At the DFT (r2SCAN) level, Ti2IrPt [Cmmm] shows a states at the Fermi level of 0.70 per eV per atom.